DFT results

Crystal; Space group; Method; Remark; Energy of mixing from Sn3N4 and Ge3N4 in the P63/m structure [meV/atom]
Ge₂N₄Sn; No. 11; DFT (PBE); doubtful: it includes the strain energy of another functional's geometry; 35.02